Computed values

Crystal  Symmetry  System  Method  Remark  Midgap formation energy [eV]
rhombohedral thallium bismuth telluride  R-3m  F atom occupying a Te lattice site (F_Te), in the growth regime where the defect forms most readily  r²SCAN+rVV10 with HSE06 band edges  further charges may be stable  0.84